| Compound | Symmetry | Case | Theory | Remark | Result |
|---|---|---|---|---|---|
| TiNb2TaC4 | P2/m | Sc substituting for Ta, 1 in 4 | r²SCAN+D3(BJ)+SOC | doubtful: it includes the strain energy of another functional's geometry | substitution energy -0.5 eV |
| tetragonal CoGa2 | P4/mmm, #123 | (001)-oriented surface, slab thickness = 11.4 Å | vdW-DF-cx | - | work function φ 4.1 eV |
| Ti7C3N4 | R3m | S substituting for N (site 3 of 4), 25% S | r2SCAN | - | near-Fermi-level density of states (DOS, window half-width ≈ 0.4 eV) 0.358 states/eV per atom |
| monoclinic Sr6Ca3La5 | Pm, #6 | - | PBEsol | - | near-Fermi-level density of states (DOS, window half-width ≈ 0.4 eV) 1.597 states/eV per atom; mixing enthalpy with respect to R3m Sr3Ca4 and R3m Sr3La4 56.24 meV/atom |
| K3NbO8 | I-42m | Ca substituting for K (12-fold site), 16.7% Ca | r2SCAN | - | net μ_spin per cell 1 μ_B; maximum atom-resolved spin moment 0.257 μ_B |
| pyrochlore Lu2Zr2O7 | Fd-3m, #227 | - | PBEsol | - | electron effective mass 0.55 m0 |
| tetragonal PbSiGe2 | P-4m2, #115 | Bi substituting for Ge, 1 out of 16 | LDA | - | near-Fermi-level density of states (DOS, window half-width ≈ 0.4 eV) 0.183 states/eV per atom |
| CuInTe2 | I-42d | (110) surface, 8.7 Å film | HSE06 | - | VBM depth below vacuum 5.2 eV |
| tetragonal tin difluoride (SnF2) | P41212, #92 | - | PBE0@PBE | - | computed bandgap energy 4.9 eV |
| orthorhombic HfTaNbC3 | Imm2, #44 | - | rev-vdW-DF2 | - | near-Fermi-level density of states (DOS, window half-width ≈ 0.2 eV) 0.296 states/eV per atom |
| Na2InGa3O6 | - | atomically thin sheet | PBE | doubtful | EA 3.5 eV |
| HfTiSi4 | Amm2 | - | BLYP | doubtful: it includes the strain energy of another functional's geometry | E_f -0.2 eV per atom |
| orthorhombic Nb3Al5 | Pmmm, #47 | neutral Al vacancy (site 2 of 4), Nb-rich environment, 32 atoms per supercell | PET-OMAD-S (machine-learned potential) | - | E_form 1.1 eV |
| orthorhombic titanium orthosilicate (TiSiO4) | Cmmm, #65 | (100)-oriented surface, slab thickness = 15.6 Å | revTPSS | - | VBM depth below vacuum 7.5 eV |
| tetragonal HfTiN2 | P4/mmm, #123 | (110)-oriented surface, slab thickness = 11.1 Å | PBE | - | mean nearest-neighbor separation 2.153 Å; film thickness (nucleus to nucleus) 8.931 Å; minimum atomic pair distance r_min 2.053 Å |
| orthorhombic CoNiSi2 | Pmc21, #26 | - | SevenNet-l3i5 (machine-learned potential) | - | cell volume per atom 12 Å^3/atom |